DFT results

Calculations on gaseous CF3SH (name: trifluoromethanethiol) with CCSD(T)//ωB97X-D3(BJ) (remark: not checked against measurements) yield an AEA (anion consists of loosely bound fragments) of 0.83 eV and an anion VDE (anion is a weakly bound complex of fragments) of 2.56 eV.
With rev-vdW-DF2//r2SCAN+rVV10, we obtain for an inhibitor layer of pivalic acid (bound by tBuCOOH + OH* → C5H9O2* + H2O) on SiOCH, modeled as methylated amorphous SiO$_2$ with 2.8 Si-CH$_3$ and 1.4 OH per nm² (slab cell with a surface area of 1.45 nm²) (remark: r2SCAN+rVV10 missed its lab check on layers' densities and losses; another form might fill its gaps; one patch of a glass that a learned potential made; the slab may have a lower form; this layer may not form) a maximum coverage before sites run out or added molecules gain over 0.6 eV less than the first of 0.7 molecules per nm².
Calculations on tetrakis(dimethylamido)hafnium adsorbed on a full inhibitor layer of iodoethane (bound by EtI → C2H5* + I*; 1.7 per nm²) on amorphous HfO$_2$ surface with an OH density of 6.7 nm⁻² (surface cell area 1.19 nm², p = 10 Pa) with transition-state theory on rev-vdW-DF2//r2SCAN+rVV10 (remark: not checked against measurements; crowded by its periodic images; one patch of a glass that a learned potential made; with estimated vibrations) yield a log₁₀ of the equilibrium fractional surface coverage of the undissociated molecule at 250 °C, reactions excluded of -16.8.
Calculations on an O atom (bonded to 2 In and 1 Ga; 3.33 Å from the defect) at an O vacancy (charge +2; the missing O was bonded to 1 In and 2 Ga; nearest metals Ga at 2.6 Å, In at 2.7 Å, Ga at 3.1 Å, Ga at 3.3 Å and Zn at 3.4 Å) in amorphous In-Ga-Zn oxide (In:Ga:Zn = 1:4:1) with r²SCAN (remark: such values missed their lab check; a learned potential made the glass; includes a lasting rearrangement of the glass) yield a C_Q(¹⁷O) of 5.96 MHz and a quadrupolar asymmetry of 0.55.
Calculations on the reaction NiCl2* → NiCl* + Cl* on Ni/Si-terminated NiSi(111) with harmonic transition-state theory on RPBE//rev-vdW-DF2 (remark: it probably has a faster way to split) yield a log₁₀ of the forward rate constant k$_f$ (s⁻¹) at 200 °C of 10.7, a log₁₀ of the forward rate constant k$_f$ (s⁻¹) at 300 °C of 11.0, a log₁₀ of the forward rate constant k$_f$ (s⁻¹) at 400 °C of 11.2, a log10 of the backward rate constant in site⁻¹ s⁻¹ at 300 °C and unit coverages of 3.3 and a log10 of the fraction of gas-phase collisions with the surface that lead to reaction at 300 °C of 0.0.
Calculations on the reaction B-N + H2 → B-H + H-N of one molecule with one B-N bond in amorphous SiBCN with 8% H (modelled as Si28B24N54C8H10) (at one 1.46 Å bond picked for a low transition state, with the attacked B bonded to 1 N and 2 C, and the leaving N to 1 B and 2 Si at angles of 98° and 130° to the bond) with transition-state theory on r2SCAN+rVV10 (remark: not checked against measurements; the glass is a bond-switching model; the attacked bond doesn't fully break; no tunnelling or back reaction) yield a log₁₀ A (pre-exponential factor A in s⁻¹, with zero-point correction, 25 °C) of 8.8, a log₁₀ A (pre-exponential factor A in s⁻¹, with zero-point correction, 400 °C) of 9.1 and a log₁₀ A (pre-exponential factor A in s⁻¹, with zero-point correction, 900 °C) of 9.1.
Calculations on an O atom (neighbours In at 2.11 Å (which has 5 O), In at 2.23 Å (6 O), In at 2.25 Å (5 O), In at 2.42 Å (5 O); 2.62 Å from the defect) at an O vacancy (charge 0; the missing O was bonded to 3 In; nearest metals In at 1.8 Å, In at 1.8 Å, In at 3.0 Å, In at 3.2 Å and In at 3.5 Å) in amorphous In-Ga-Zn-O (In:Ga:Zn = 10:1:1) with r2SCAN ΔSCF (remark: not checked against measurements; a learned potential made the glass) yield an O 1s chemical shift in binding energy, referenced to the average of all O sites in the defect-free film of -0.17 eV.
With r2SCAN + Boltzmann transport with a constant relaxation time, we obtain for Ni$_5$Sb$_2$ (C2/m) (relaxed using the r2SCAN functional, b the shortest axis and a the longest) (remark: this method missed its lab check on Hall coefficients for a constant mean free path; the mean Hall coefficient's sign depends on the scattering that is assumed) a directional mean of the ordinary Hall coefficient for ω$_{cτ}$ ≪ 1 at 295 K (R$_H$ < 0 for electrons) of 0.431 ×10⁻¹⁰ m³/C.
Calculations on polar orthorhombic (Pca21) ZrO2 with Gd on 6.25% of the cation sites and compensating vacancies on 1.56% of the O sites ((111) film at -2% biaxial strain, one quasi-random Zr30Gd2O63 cell, uniform polarization reversal with the polar and spacer layers swapping roles) with PBEsol (remark: not checked against measurements; the polar phase is strongly distorted) yield a switching barrier E$_b$ of 26.0 meV per formula unit, an end-point energy difference of the switching path (final minus initial) at fixed dopant arrangement of 16.2 meV per formula unit and a ½ΔP on switching, c-axis component of 44.1 μC/cm2.
With r²SCAN, we obtain for an In atom (bonded to 5 O and 1 H; to 6 O without the defect; 2.12 Å from the defect) at an O vacancy holding two H (charge +2; as one H on metal and a hydroxyl; the missing O was bonded to 2 In, 1 Ga and 1 Zn; nearest metals Ga at 1.9 Å, In at 2.2 Å, In at 2.6 Å, Zn at 2.6 Å and Zn at 3.5 Å) in InGaZnO$_4$ in a low-density amorphous state at 4.75 g/cm³ (remark: such values missed their lab check, which had only other elements; a learned potential made the glass) a ¹¹⁵In NMR quadrupolar coupling parameter C_Q of 336 MHz and a quadrupolar asymmetry of 0.61.
With ωB97M-V/SMD//B3LYP-D4, we obtain for Si(GeH$_3$)F$_2$–GeH$_3$ + H2O (aqueous Si–Ge cleavage, SiGe cluster model) (associative route in pure H₂O, 3 explicit waters in addition to the reactants) (remark: this method missed its lab check; in ωB97M-V/SMD it lies below a neighboring minimum, so is no barrier from that side) a relative free energy of TS3 (2 H transfers, 25 °C, isolated reactants = 0) of 42.1 kJ mol⁻¹.
Calculations on Cu2 cluster on H-terminated Si(110) (one H per top Si atom) (most stable cluster geometry obtained, surface reaction not included) with r2SCAN+rVV10 (remark: this method missed its lab check; rests on an intact structure that is metastable against reacting with the surface) yield a binding energy per atom relative to isolated adatoms (positive = bound) of 0.26 eV, an adatom detachment energy (one atom, final state an isolated adatom) of 0.52 eV, a formation energy per metal atom (reference: bulk metal) of 2.09 eV and a mean adsorption energy per atom relative to free atoms (positive = exothermic) of 2.05 eV.
With r2SCAN+rVV10, we obtain for a freestanding (100)-oriented brookite (Pbca) TiO$_2$ film 6 cation layers thick (indexed with a = 9.2 Å, b = 5.4 Å, c = 5.1 Å, 1 × (O → 2 Cl) per 28 Å² surface cell on each side) (remark: not checked against measurements) an average bond length in cation layer 1 from the surface (averaged over both surfaces) of 1.996 Å, an average bond length in cation layer 2 from the surface (averaged over both surfaces) of 1.943 Å and an average bond length in cation layer 3 from the surface (averaged over both surfaces) of 1.943 Å.
Calculations on ZnO (space group P63mc) with 1.39% Se occupancy of the O sites (5.9×10²⁰ Se atoms per cm³) (neutral dopants in a periodic supercell, undoped r2SCAN lattice parameters, without SOC) with TASK on r2SCAN geometries (remark: not checked against measurements) yield a valence-band shift ΔE$_v$ relative to the undoped crystal, aligned at the host cores of 0.038 eV, a Bloch character retained by the valence band edge of 93 %, a Se character of the VBM of 7.8 %, a host-core-aligned shift of the conduction band minimum (CBM) with doping of 0.044 eV, a conduction-band-edge spectral weight after doping of 98 % and a Se character of the CBM of 0.7 %.
With r2SCAN-D4//ωB97X-D3(BJ), we obtain for gaseous ZnH(NMe2) (name: (dimethylamido)hydridozinc) (remark: not checked against measurements; the ion is at best metastable) an adiabatic electron affinity (EA_a) of -0.09 eV and a VDE (anion) of 0.84 eV.
Calculations on the reaction O-[C3H9Si]* + AlMe3 → O-AlMe2* + [C3H9Si]Me (AlMe3 = trimethylaluminium) at a full inhibitor layer of (dimethylamino)trimethylsilane (bound by SiMe3(NMe2) + H* → SiC3H9* + C2H7N; 2.7 per nm²), less one molecule per cell, on amorphous Al$_2$O$_3$ surface with an OH density of 7.2 nm⁻² (slab cell with a surface area of 1.11 nm²) with rev-vdW-DF2//r2SCAN+rVV10 (remark: not checked against measurements; one patch of a glass that a learned potential made; the slab has a lower form) yield a ΔE$_{rxn}$ (separated reactants → adsorbed products) of -0.94 eV and a ΔE, separated reactants → separated products of -0.35 eV.
Calculations on silver replacing one aluminum atom in the outermost layer of the (110) surface of IrAl terminated by aluminum and iridium with BEEF-vdW on rescaled rev-vdW-DF2 geometries (remark: the same calculation in rev-vdW-DF2 missed its lab check on pure metals) yield a formation energy of substitutional Ag on the Al site (referenced to the elemental solids) of 2.08 eV and a solute segregation energy (zero at the corresponding site 4.4 Å deep, negative where this site is more stable) of -1.32 eV.
Calculations on the asymmetric 48.6° grain boundary (2 -5 0)/(-14 -1 8) (Σ87) in CsCl-type NiAl with LAK + Landauer transport (remark: the same calculation in r2SCAN missed its lab check on pure metals' clean boundaries) yield a RA product of 0.759 fΩ m², a mean probability of electron backscattering into the (2 -5 0) grain for incidence from that grain of 43.1 %, a mean probability of electron backscattering into the (-14 -1 8) grain for incidence from that grain of 43.9 % and a Landauer conductance per unit cross-sectional area of 0.5724 ×10¹⁵ S/m².
Calculations on an O vacancy near the Al$_2$O$_3$/cation-terminated In$_{0.5}$Ga$_{0.5}$As(001) interface (0.8 Å into the amorphous Al2O3 from interface 2, the lower cation-terminated (001) face of In0.5Ga0.5As against Al2O3, at a site bonded to 1 Al + 1 Ga + 1 In) with TASK (remark: one site in one model; one charge is only metastable; includes a wider rearrangement of the stack; a lower structure may be missing; the same calculation in HSE06 missed its lab check) yield a +2/0 trap level above the In$_{0.5}$Ga$_{0.5}$As valence band edge of -0.23 eV.
Calculations on an interstitial aluminum atom in tungstenite (WS$_2$) (P6$_3$/mmc) with G₀W₀@r2SCAN + r2SCAN+rVV10 relaxation energies (remark: a lower state may be missing; not converged with the cell's size; not checked against measurements) yield a (2+/+) charge transition level above the VBM of 0.20 eV.
Calculations on electron-impact ion-pair formation from gas-phase COF$_2$ giving FCO⁺ and F⁻ with ωB97M-V//ωB97X-D3(BJ) (remark: not checked against measurements) yield a thermodynamic threshold (T = 0 K) of 11.23 eV.
Calculations on the gas-phase reaction BH2(SiH3) → BH2 + SiH3 with ωB97M(2)//PBE0-D3(BJ) (remark: not checked against measurements) yield a BDE_298 of 360.1 kJ mol⁻¹.
With ωB97X-D3(BJ), we obtain for gaseous ZrBr2⁻ (doublet, anion of: zirconium dibromide) (remark: a ground state's spin is unsure) a q$_{Hirshfeld}$(Zr) of -0.26 e, a Hirshfeld net atomic charge on each bromine of -0.37 e, an integrated spin density on the Zr atom (Hirshfeld partitioning) of 0.99 and a Hirshfeld spin on each Br of 0.01.
With harmonic transition-state theory on RPBE//rev-vdW-DF2, we obtain for SiH$_2$OC(CH$_3$)(CHC(CH$_3$)(O))* → acac* + SiH$_2$* on Ir(211) (acac: acetylacetonate) (remark: a pose with a barely broken bond is lower; the saddle has no imaginary mode on a rigid slab; the barrier may be too low, as DFT didn't follow the whole path) a log₁₀ of the forward rate constant k$_f$ (s⁻¹) at 200 °C of 5.7, a log₁₀ of the forward rate constant k$_f$ (s⁻¹) at 300 °C of 7.0 and a log₁₀ of the forward rate constant k$_f$ (s⁻¹) at 400 °C of 7.8.
Calculations on single Ir atom on unsupported graphene with a six-carbon pore, one hexagon in size, whose 6 pore-edge atoms are substituted by N with r2SCAN+rVV10 (remark: this method missed its lab check) yield a binding strength at the deepest site, measured from the isolated atom (positive if bound) of 5.11 eV, a relative energy of the deepest site (zero: Ir atom in its bulk) of 2.48 eV and an energy of the lowest-energy site referenced to the adatom on the pristine sheet of -3.91 eV.
With r2SCAN+rVV10, we obtain for Ca+Hf co-substituted AlN in the zinc blende structure (cation site fractions: Ca 8.33%, Hf 8.33%) (zero pressure, one Al$_{40}$Ca$_4$Hf$_4$N$_{48}$ SQS) (remark: not checked against measurements) a relative energy with respect to the wurtzite phase of 61.7 meV per formula unit.
Calculations on fluorine diffusing interstitially in NbAl$_3$ (I4/mmm) (fastest diffusion direction, in the (001) plane, p(HF) = p(H$_2$) = 1 bar, assuming a dilute solution and no compound formation) with r2SCAN+rVV10 + harmonic transition-state theory on rescaled r2SCAN geometries and vibrations (remark: not checked against measurements; a lower path may have been missed; the barrier differs much at the rougher settings that chose the path) yield a log₁₀ of the permeability Φ (atoms m⁻¹ s⁻¹) at 100 °C of -15.0, a log₁₀ of the permeability Φ (atoms m⁻¹ s⁻¹) at 400 °C of -0.3 and a log₁₀ of the permeability Φ (atoms m⁻¹ s⁻¹) at 800 °C of 6.6.
With r²SCAN, we obtain for an O atom (bonded to 1 In and 3 Zn at 1.87 to 2.25 Å) in amorphous In-Ga-Zn oxide (In:Ga:Zn = 3:1:2) (defect-free, quenched sample 5) (remark: such values missed their lab check; a learned potential made the glass) a C_Q(¹⁷O) of 1.75 MHz and a quadrupolar asymmetry of 0.34.
Calculations on the gas-phase dissociative ionization e⁻ + Ge(tBu)Cl3 → Ge(tBu)Cl2 + Cl⁺ + 2 e⁻ with ωB97M-V//ωB97X-D3(BJ) (remark: not checked against measurements) yield a thermodynamic threshold (T = 0 K) of 16.99 eV.
Calculations on the reaction [C2H3O2]* + MoCl5 → Cl* + [C2H3O2]MoCl4* at a full inhibitor layer of acetic acid (bound by AcOH → C2H3O2* + ½ H2; 7.6 per nm²), less one molecule per cell, on bare Ru(0001) (1.57 nm² cell) with r2SCAN+rVV10 (remark: not checked against measurements; from a constrained structure, not a true saddle; the top may be a constrained point on the way into the layer) yield a ΔE$_{TS}$ (vs. separated reactants) of -1.35 eV.
Calculations on ZrO$_2$:Y (Pca2₁, 6.25% cation-site substitution, 1.56% of O sites vacant for charge balance) ((111) film, equibiaxial strain -1%, one SQS realization, cell contents Zr$_{30}$Y$_2$O$_{63}$) with HSE06 on r2SCAN+rVV10 geometries (remark: not checked against measurements) yield a calculated VBM–CBM gap (counting any defect levels) of 4.81 eV.
With r2SCAN+rVV10, we obtain for (cyclopentadienyl)tris(dimethylamido)hafnium adsorbed on a full inhibitor layer of 1-hexyne (bound by BuCCH → C6H9* + ½ H2; 5.4 per nm²) on clean W(110) (slab cell with a surface area of 1.48 nm²) a minimum distance between hydrogen atoms of the molecule and hydrogen atoms of the inhibitors of 2.30 Å, an elevation of the precursor's Hf above the highest non-hydrogen atom of the undisturbed layer of 3.4 Å and a Bader charge of the adsorbate of 0.01 e.